Simulation summary

| Crystal | Case | Functional | Remark | Result |
|---|---|---|---|---|
| a-InGaZnO₄ (low density, 5.24 g/cc) | O atom (bonded to 1 In, 1 Ga and 1 Zn; 3.03 Å from the defect) at interstitial H (charge -1; as H on metal; nearest metals In at 1.8 Å, Zn at 2.7 Å, Zn at 2.7 Å, Ga at 2.9 Å and Ga at 3.3 Å) | LAK on r2SCAN geometries | such values missed their lab check; a learned potential made the glass; usually not the lowest form at this charge | ¹⁷O quadrupole coupling constant (C_Q) 5.13 MHz |
| amorphous In-Ga oxide (In:Ga = 1:2) | O atom (neighbours Ga at 1.82 Å (which has 4 O), Ga at 1.87 Å (5 O), Ga at 2.10 Å (5 O); 2.42 Å from the defect) at an O vacancy holding one H (charge -1; as H on metal; the missing O was bonded to 4 Ga; nearest metals Ga at 1.7 Å, Ga at 2.0 Å, Ga at 2.2 Å, Ga at 2.2 Å and Ga at 3.3 Å) | DFT (r2SCAN) | such values missed their lab check; a learned potential made the glass; it may ionize in a larger cell; metals trap two of the electrons, and in HSE06 such forms are almost never as stable as charge +1 | ¹⁷O quadrupole coupling constant (C_Q) 6.25 MHz; ηQ 0.22 |
| amorphous In-Ga-Zn-O (In:Ga:Zn = 1:3:6) | O atom (bonded to 3 Ga at 1.83 to 2.05 Å), undefected host, quenched structure no. 3 | r2SCAN with semicore states | such values missed their lab check; a learned potential made the glass | ¹⁷O quadrupole coupling constant (C_Q) 5.38 MHz |
| In-Zn-O in the amorphous phase (In:Zn at. ratio 2:1) | O atom (bonded to 4 In; 3.82 Å from the defect) at an O vacancy (charge +2; the missing O was bonded to 3 In; nearest metals In at 2.2 Å, In at 2.4 Å, In at 2.6 Å, In at 3.2 Å and Zn at 3.3 Å) | LAK on r2SCAN geometries | such values missed their lab check; a learned potential made the glass | ¹⁷O quadrupole coupling constant (C_Q) 1.80 MHz |